According to harmonic transition-state theory on RPBE//rev-vdW-DF2, Si2H6* → 2 SiH3* over Si-precovered, Si-terminated Mo3Si(110) at an extra Si density of 8.9 nm⁻² (simulation cell of 1.35 nm² in the surface plane) has a log₁₀(k_−1/s⁻¹), reverse step, per site with θ = 1 for each reacting adsorbate, T = 300 °C of -5.4 and a reactive sticking coefficient at 300 °C (log10) of -13.0. According to optB88-vdW//rev-vdW-DF2, the reaction cyclo[CH(Si)CHCHCHCH]* → (Cp)* + Si* on Si-terminated Mo5Si3(110) (remark: not checked against measurements) has a ΔrE for separately adsorbed species of 0.53 eV. According to r²SCAN, an O atom (bonded to 2 Ga and 1 Zn; 3.37 Å from the defect) at interstitial H (charge +1; as a hydroxyl; nearest metals Ga at 2.4 Å, Ga at 2.4 Å, Ga at 2.8 Å, Zn at 2.9 Å and Ga at 3.0 Å) in amorphous gallium zinc oxide with an atomic Ga:Zn ratio of 5:1 (remark: not checked against measurements; a learned potential made the glass; without the cell's charged background, about 0.2 eV higher per unit of positive charge; with the core hole its sign may differ) has an initial-state contribution to the O 1s binding energy shift from the average over O atoms in the defect-free film of -0.01 eV and an initial-state chemical shift of the O 1s XPS binding energy from the same atom's defect-free value of 0.03 eV. At the G0W0@ωB97X-D3(BJ)//ωB97X-D3(BJ) level, gaseous Ru(iPrCp)2 (name: bis(isopropylcyclopentadienyl)ruthenium) (remark: not checked against measurements) shows an ionisation energy of occupied level 7, counted from the highest, degenerate levels grouped of 12.9 eV, an ionisation energy of occupied level 8, counted from the highest, degenerate levels grouped of 13.2 eV, an ionisation energy of occupied level 9, counted from the highest, degenerate levels grouped of 13.5 eV, an ionisation energy of occupied level 10, counted from the highest, degenerate levels grouped of 13.7 eV, an ionisation energy of occupied level 11, counted from the highest, degenerate levels grouped of 14.1 eV and an ionisation energy of occupied level 12, counted from the highest, degenerate levels grouped of 14.6 eV. According to r2SCAN+rVV10, the etch step (*Ge)2(*GeH)Ge• + CCl4(g) → (*Ge)2(*GeH)GeCl + CCl3(g) (the dangling bond taking Cl from CCl4) on Ge(100)-(2×1):H with one H per dimer atom (periodic slab with a lateral area of 1.28 nm²) (remark: its k-points omit Γ, so the gap may be too wide) has a highest occupied level of the slab relative to the vacuum level before reaction of -4.93 eV, a pre-reaction lowest unoccupied energy level of the slab with respect to vacuum of -4.18 eV and an E_HOMO − E_vac of the slab (after the step, any gaseous product desorbed) of -5.22 eV. According to HSE06 on r2SCAN geometries, an O atom (bonded to 1 In and 2 Ga; 2.55 Å from the defect) at an O vacancy with one H 2.3 Å away (charge -1; as H on metal; the missing O was bonded to 1 In and 3 Ga; the metals nearest to the vacant site are Ga at 1.6 Å, Ga at 1.7 Å, Ga at 2.3 Å, In at 2.7 Å and Ga at 3.3 Å) in amorphous In-Ga oxide (In:Ga = 1:2) (remark: such values missed their lab check; a learned potential made the glass; metals trap two of the electrons, and in HSE06 such forms are almost never as stable as charge +1) has a C_Q(¹⁷O) of 5.63 MHz. At the optB88-vdW//rev-vdW-DF2 level, the SiCl2F2* → SiClF2* + Cl* elementary reaction on Si-terminated ZrSi2 ((021) facet, axes c < a < b) (remark: the same calculation in rev-vdW-DF2 missed its lab check; DFT didn't follow the whole path) shows a forward barrier Ea,fwd, referenced to the adsorbed reactant of 0.33 eV and an Ea,app (from the gas-phase reactant) of -0.07 eV. At the TASK on r2SCAN+rVV10 geometries level, the short-circuited Rh/PbZr0.5Ti0.5O3/Rh heterostructure (tetragonal P4mm film, all layers (001)-oriented) (17 cation planes, PbO-ended, ordered alloy, face-centred cubic Rh adopting the film's in-plane lattice, monodomain) (remark: the same calculation in r2SCAN+rVV10 missed its lab check; the electrode is strained by up to 6.0%; an interface reacted; includes any change in the interface's bonding) shows a ΔφBn on switching P from pointing toward the electrode to pointing away from it of -0.06 eV. According to HSE06 + one-dimensional multiphonon theory, the O–vacancy pair (O_{C}–v_{C}) in cubic diamond (C) (N↑ − N↓ equivalent to 3 μB at q = -1 and 2 μB at q = -2) (remark: the spin is unsure; a lower electronic state was found; from an extrapolated curve; such values missed their lab check badly, and real capture can be far faster) has a direct nonradiative multiphonon electron capture cross section at T = 300 K, initial charge state -1 of 9.7e-19 cm², a direct nonradiative multiphonon electron capture cross section at T = 150 K, initial charge state -1 of 1e-19 cm², a direct nonradiative multiphonon electron capture cross section at T = 450 K, initial charge state -1 of 2.7e-18 cm², a direct multiphonon electron capture coefficient at 300 K for the defect in charge state -1 of 1.6e-11 cm³/s and an apparent activation energy for thermally activated electron capture, from σn(T) near 300 K, capture at charge -1 of 0.07 eV. At the r2SCAN+rVV10 level, amorphous Si2N2O functionalized with 1.7 NH2, 3.4 OH and 3.4 NH nm⁻², plus 6.8 adsorbed HF nm⁻² (lateral cell area of 1.18 nm²) (remark: a rebuilt layer, which a real surface needn't reach; one patch of a glass that a learned potential made; the starting surface has a lower form) shows a mean QTAIM (Bader) atomic charge of added F bonded to 1 Si of -0.87 e and a d(F-Si), mean for added F bonded to 1 Si of 1.585 Å. According to r²SCAN, Sb diffusion via vacancies in cubic Al (Fm-3m, #225) (substitutional on the Al site, paired with V_Al) has a μ(Sb) in the lowest-energy state of 0 Bohr magnetons, a ground-state relaxation volume of 7.3 Å^3 and a d_min(Sb-Al) in the lowest-energy configuration of 2.83 Å. At the LC-ωPBE-D3(BJ)/SMD//B3LYP-D4 level, Al–O bond scission in Al(OH)F(H2O)-OAl(OH)2(H2O), a molecular model of Al2O3, via acidic hydrolysis with H3O⁺ in water (3 additional explicit water molecules, 1 M etchant, hydrolysis) (remark: this method missed its lab check; includes the metal's uptake of water; the metal may hold too few waters; forms with a further bridge, which can be much lower, were left out) shows a Gibbs free energy of the product complex relative to the separated reactants at 25 °C of -36.2 kJ mol⁻¹. According to r2SCAN+rVV10 + harmonic transition-state theory on rescaled r2SCAN geometries and vibrations, He migration by the interstitial mechanism in TaN (P-62m) (in the fastest direction, along [001]) (remark: not checked against measurements; most of the impurity would be trapped at vacancies, so a measured diffusivity would be lower) has a log₁₀[D(100 °C)/(m² s⁻¹)] of -9.1, a log₁₀[D(400 °C)/(m² s⁻¹)] of -8.1, a log₁₀[D(800 °C)/(m² s⁻¹)] of -7.6, a diffusion Ea (local Arrhenius slope, 400 °C) of 0.17 eV and a log₁₀[D₀/(m² s⁻¹)] at 400 °C of -6.8. According to rev-vdW-DF2, an ordered monolayer of the carboxylic acid C5H10O2 (R-COOH → RCOO* + ½ H2, R = butyl) on bare Ni(111) surface (molecules packed at 3.85 per nm², 1 to a cell) has a gauche defect count of the molecular tails of 0 per cell, an average number of bonds formed with the substrate of 2 per molecule and an avg. bond length, adsorbate O to substrate Ni of 1.94 Å. According to r2SCAN+rVV10, the etch step HF(g) → F (on 1 Zr) + H (on 1 O), with the surface's Zr-F and Zr-F formed, and O-Zr and Zr-F parted (HF splitting its H-F bond, starting over Zr and O) on monoclinic ZrO2(-111) fluorinated to 18.0 F nm⁻² (periodic slab with a lateral area of 1.33 nm²) (remark: the surface is metastable, as it has a lower form) has a highest occupied level of the slab relative to the vacuum level before reaction of -9.63 eV, a pre-reaction lowest unoccupied energy level of the slab with respect to vacuum of -4.92 eV and a shift in the cell's outward dipole moment in the adsorbed-product state, referenced to the surface before the step of 0.11 e Å. At the rev-vdW-DF2 level, the band of the bend of OH bonded to three Y (the higher in wavenumber of 2 such; one mode per cell) at the reacting site after the step O-H* + MoO2Cl2 → O-MoO2Cl* + HCl on hydroxylated bixbyite-type Y2O3(111) (3.1 bridging OH nm⁻²) (lateral cell size 1.9 nm²) (remark: not checked against measurements; the product may have lower forms) shows an infrared intensity per cell for polarization perpendicular to the surface of 1.6 km/mol.